First-principles data

Task: estimate the HSE06 ΔSCF on r²SCAN+rVV10 geometries result for a C atom (in C5H2F6O2; bonded to 3 F and C; one of 2 alike) of reacted hexafluoroacetylacetone (enol) (inserted into a surface Si-Si bond) on Si(100)(2×1) with 0.5 ML NH₂ and 0.5 ML H paired on each dimer, with NH₂ confined to one side of the row (adsorbed at an areal density of 0.85/nm²) (remark: its lab check passed, but had no case like this; other products may be lower; less sure, as electrons probably drifted into a level that the hole pulls down).
Answer: C 1s core-level binding energy (CLBE, from the surface's pre-adsorption vacuum level, aligned to one measured peak) 297.09 eV

Q: What does HSE06 ΔSCF on r²SCAN+rVV10 geometries give for a C atom (bonded to H and 3 F) of intact adsorbed CHF3 on fluorinated monoclinic HfO₂(001) surface with 7.6 bridging F atoms per nm² (adsorbed at an areal density of 0.95/nm²) (remark: its lab check passed, but had no case like this; one of several forms of this termination; the surface is metastable, as it has a lower form; less sure, as electrons probably drifted into a level that the hole pulls down)?
A: The C 1s core-level binding energy (CLBE, from the surface's pre-adsorption vacuum level, aligned to one measured peak) is 298.48 eV.

Task: estimate the r²SCAN ΔSCF on r²SCAN+rVV10 geometries result for a C atom (bonded to 3 H and C) of intact adsorbed EtOH on bare β-Si3N4(10-10) (coverage 0.76 per nm²) (remark: its lab check passed, but had no case like this; a bond of the surface opens).
Answer: C 1s core-level binding energy (CLBE, from the surface's pre-adsorption vacuum level, aligned to one measured peak) 291.30 eV

Task: estimate the r²SCAN ΔSCF on r²SCAN+rVV10 geometries result for a C atom (in C8H19HfN2O2; bonded to 3 H and C; C-C 1.53 Å; one of 2 alike) of the adsorbed product of the step O-Hf(NEtMe)3* + AcOH → O-Hf(NEtMe)2(OAc)* + HNEtMe (earlier: Hf(NEtMe)4 binds at O-H and loses NEtMe as HNEtMe) on α-cristobalite SiO2(101) with 4.9 single silanols per nm² (coverage 0.61 per nm²) (remark: its lab check passed, but had no case like this; the product may have lower forms).
Answer: C 1s core-level binding energy (CLBE, from the surface's pre-adsorption vacuum level, aligned to one measured peak) 289.69 eV

Task: estimate the RPBE ΔSCF on r²SCAN+rVV10 geometries result for a C atom (in C2H3O; bonded to 3 H and C) of reacted acetic acid (split into C2H3O (on Ti) and OH (on Ti)) on clean Ti(0001) surface (adsorbed at an areal density of 0.84/nm²) (remark: its lab check passed, but had no case like this; other products may be lower).
Answer: BE(C 1s) relative to the Fermi edge with single-line experimental calibration 285.05 eV

Task: estimate the PBEsol ΔSCF on r²SCAN+rVV10 geometries result for a C atom (bonded to 3 H and O; one of 3 alike) of intact adsorbed Si(nPr)(OMe)3 on bare Ru(0001) (coverage 0.63 per nm²) (remark: its lab check passed, but had no case like this).
Answer: BE(C 1s) relative to the Fermi edge with single-line experimental calibration 286.22 eV

Q: What does r²SCAN ΔSCF on r²SCAN+rVV10 geometries give for a C atom (in C6H5CoO; bonded to H, 2 C and Co; one of 5 alike) of the adsorbed product of the step CoCp(CO)2 → Co(C5H5)(CO)* + CO* on clean Cu(111) surface (adsorbed at an areal density of 1.14/nm²) (remark: its lab check passed, but had no case like this; not fully relaxed in its magnetic state; the product may have lower forms)?
A: The BE(C 1s) relative to the Fermi edge with single-line experimental calibration is 284.32 eV.

Task: estimate the r²SCAN ΔSCF on r²SCAN+rVV10 geometries result for a C atom (in C2H3O2, which has no bond to the surface; bonded to 3 H and C) of reacted acetic acid (split into C2H3O2 (with no bond to the surface) and H (on N)) on GaN(0001) with NH₂ (θ = 3/4) and NH₃ (θ = 1/4) coadsorbed on separate top-layer Ga atoms (adsorbed at an areal density of 0.95/nm²) (remark: its lab check passed, but had no case like this; the slab has an unscreened polarization field; the slab's own field lowers the top's lines by roughly 0.2 eV against the substrate's; other products may be lower).
Answer: C 1s core-level binding energy (CLBE, from the surface's pre-adsorption vacuum level, aligned to one measured peak) 288.87 eV

Task: estimate the r²SCAN ΔSCF on r²SCAN+rVV10 geometries result for a C atom (bonded to 2 H and 2 C; one of 2 alike) of intact adsorbed BuSH on bare Ge(100), with buckled dimers (p(2×2)) (coverage 0.78 per nm²) (remark: its lab check passed, but had no case like this).
Answer: C 1s core-level binding energy (CLBE, from the surface's pre-adsorption vacuum level, aligned to one measured peak) 289.99 eV

Q: What does PBEsol ΔSCF on r²SCAN+rVV10 geometries give for a C atom (in C4H10AlO; bonded to 3 H and Al) of the adsorbed product of the step O-H* + AlMe2(OiPr) → O-AlMe(OiPr)* + CH4 on hydroxylated monoclinic ZrO2(001), with 7.5 bridging OH per nm² (coverage 0.93 per nm²) (remark: its lab check passed, but had no case like this; the product may have lower forms)?
A: The C 1s core-level binding energy (CLBE, from the surface's pre-adsorption vacuum level, aligned to one measured peak) is 288.24 eV.

Task: estimate the PBEsol ΔSCF on r²SCAN+rVV10 geometries result for a C atom (bonded to 4 C; one of 2 alike) of intact adsorbed 2,2,6,6-tetramethyl-3,5-heptanedione (enol) on am-Al₂O₃ with a surface OH concentration of 7.2 per nm² (adsorbed at an areal density of 0.45/nm²) (remark: its lab check passed, but had no case like this; one small patch, and a learned potential made the glass; the surface is metastable, as it has a lower form).
Answer: C 1s core-level binding energy (CLBE, from the surface's pre-adsorption vacuum level, aligned to one measured peak) 290.85 eV

Task: estimate the RPBE ΔSCF on r²SCAN+rVV10 geometries result for a C atom (in C3CoNO4; bonded to O and Co, and to Ir of the surface) of reacted Co(CO)3(NO) (split into C2CoNO3 (on Ir) and CO (on Ir and O)) on Ir(111), with a quarter layer of O in fcc hollows (2×2) (coverage 0.98 per nm²) (remark: its lab check passed, but had no case like this; other products may be lower).
Answer: BE(C 1s) relative to the Fermi edge with single-line experimental calibration 285.53 eV

Q: What does RPBE ΔSCF on r²SCAN+rVV10 geometries give for a C atom (bonded to 3 H and N; one of 6 alike) of intact adsorbed HfCp(NMe2)3 on clean Pt(111) surface (adsorbed at an areal density of 0.94/nm²) (remark: its lab check passed, but had no case like this)?
A: The BE(C 1s) relative to the Fermi edge with single-line experimental calibration is 285.17 eV.

Task: estimate the PBEsol ΔSCF on r²SCAN+rVV10 geometries result for a C atom (in C2H5OZn; bonded to 3 H and C) of the adsorbed product of the step O-ZnEt* + N2O → O-Zn(OEt)* + N2 (earlier: ZnEt2 binds at O-H and loses Et as C2H6) on (0001) face of wurtzite-structure ZnO after hydroxylation, carrying 5.6 OH bridges per nm² (adsorbed at an areal density of 0.92/nm²) (remark: its lab check passed, but had no case like this; the slab has an unscreened polarization field; the slab's own field lowers the top's lines by roughly 0.2 eV against the substrate's; the product may have lower forms).
Answer: C 1s core-level binding energy (CLBE, from the surface's pre-adsorption vacuum level, aligned to one measured peak) 287.90 eV

Q: What does r²SCAN ΔSCF on r²SCAN+rVV10 geometries give for a C atom (in C2H5Ga; bonded to 3 H and C) of the adsorbed product of the step O-H* + O-GaEt2* → (O)2GaEt* + C2H6 (earlier: GaEt3 binds at O-H and loses Et as C2H6) on am-InGaZnO₄ with a surface OH concentration of 6.9 per nm² (adsorbed at an areal density of 0.86/nm²) (remark: its lab check passed, but had no case like this; one small patch, and a learned potential made the glass; the surface is metastable, as it has a lower form; the product may have lower forms)?
A: The C 1s core-level binding energy (CLBE, from the surface's pre-adsorption vacuum level, aligned to one measured peak) is 289.31 eV.

Task: estimate the r²SCAN ΔSCF on r²SCAN+rVV10 geometries result for a C atom (bonded to 3 C and Ru; C-C 1.41 to 1.49 Å, C-Ru 2.28 Å) of intact adsorbed (2,4-dimethylpentadienyl)(ethylcyclopentadienyl)ruthenium on bare RuAl(110) (coverage 1.00 per nm²) (remark: its lab check passed, but had no case like this; partly dissociated, with a bond stretched by over 18%).
Answer: BE(C 1s) relative to the Fermi edge with single-line experimental calibration 284.75 eV

Task: estimate the HSE06 ΔSCF on r²SCAN+rVV10 geometries result for a C atom (in C2H5Zn; bonded to 3 H and C) of reacted ZnEt2 (split into C2H5Zn (on Ga and O) and C2H5 (on Ga)) on clean β-Ga₂O₃(010) surface (adsorbed at an areal density of 0.73/nm²) (remark: its lab check passed, but had no case like this; the surface is metastable, as it has a lower form; other products may be lower).
Answer: C 1s core-level binding energy (CLBE, from the surface's pre-adsorption vacuum level, aligned to one measured peak) 290.61 eV

Q: What does HSE06 ΔSCF on r²SCAN+rVV10 geometries give for a C atom (bonded to 3 H and N; one of 4 alike) of intact adsorbed SiMe2(NMe2)2 on (111)-oriented bixbyite In₂O₃ with a bare surface (adsorbed at an areal density of 0.56/nm²) (remark: its lab check passed, but had no case like this)?
A: The C 1s core-level binding energy (CLBE, from the surface's pre-adsorption vacuum level, aligned to one measured peak) is 291.58 eV.

Q: What does HSE06 ΔSCF on r²SCAN+rVV10 geometries give for a C atom (bonded to 3 H and C) of intact adsorbed Si(nPr)(OMe)3 on hydroxylated anatase TiO2(001), with 4.7 terminal OH per nm² (coverage 0.78 per nm²) (remark: its lab check passed, but had no case like this; the real surface's full reconstruction is left out)?
A: The C 1s core-level binding energy (CLBE, from the surface's pre-adsorption vacuum level, aligned to one measured peak) is 290.24 eV.

Task: estimate the r²SCAN ΔSCF on r²SCAN+rVV10 geometries result for a C atom (in C2H5; bonded to 2 H and C, and to O of the surface) of reacted AlEt3 (split into C4H10Al (on Cu and O) and C2H5O (with O from the slab, with no bond to the surface)) on bare Cu₂O(111) surface (adsorbed at an areal density of 0.81/nm²) (remark: its lab check passed, but had no case like this; another termination may be more stable; the surface is metastable, as it has a lower form; other products may be lower; less sure, as electrons probably drifted into a level that the hole pulls down).
Answer: C 1s core-level binding energy (CLBE, from the surface's pre-adsorption vacuum level, aligned to one measured peak) 291.76 eV

Task: estimate the r²SCAN ΔSCF on r²SCAN+rVV10 geometries result for a surface C atom (bonded to C and 2 Si; 0.5 Å above the adsorbate-free surface's top heavy atom) beside adsorbed atomic O on clean (112̄0) surface of the 4H polytype of SiC (adsorbed at an areal density of 0.93/nm²) (remark: a bond of the surface opens).
Answer: C 1s core-level binding energy (CLBE, from the surface's pre-adsorption vacuum level, aligned to one measured peak) 288.04 eV, C 1s CLS relative to the substrate component 0.23 eV, C 1s core-level shift excluding final-state screening, relative to the same line of the substrate 0.79 eV and final-state contribution to the C 1s core-level shift relative to the substrate peak -0.56 eV

Q: What does PBEsol ΔSCF on r²SCAN+rVV10 geometries give for a C atom (bonded to 3 H and N; one of 4 alike) of intact adsorbed SiMe2(NMe2)2 on bare GaAs(110) surface (adsorbed at an areal density of 0.74/nm²) (remark: its lab check passed, but had no case like this)?
A: The C 1s core-level binding energy (CLBE, from the surface's pre-adsorption vacuum level, aligned to one measured peak) is 290.87 eV.

Task: estimate the RPBE ΔSCF on r²SCAN+rVV10 geometries result for a C atom (bonded to H and 2 C, and to 2 Mo of the surface; C-C 1.52 Å, C-surface Mo 2.36 to 2.41 Å) of intact adsorbed CoCp2 on clean Mo(110) surface (adsorbed at an areal density of 0.89/nm²) (remark: its lab check passed, but had no case like this; partly dissociated, with a bond stretched by over 18%).
Answer: BE(C 1s) relative to the Fermi edge with single-line experimental calibration 284.46 eV

Q: What does RPBE ΔSCF on r²SCAN+rVV10 geometries give for a C atom (in C2H5Zn; bonded to 2 H, C and Zn) of the adsorbed product of the step O-H* + ZnEt2 → O-ZnEt* + C2H6 on O/TiN(111) (1 ML in bulk-continuation N sites, 1/3 of the O present as OH) (adsorbed at an areal density of 1.08/nm²) (remark: its lab check passed, but had no case like this; an idealized termination; the product may have lower forms; the hole is probably overscreened in this small cell)?
A: The BE(C 1s) relative to the Fermi edge with single-line experimental calibration is 284.63 eV.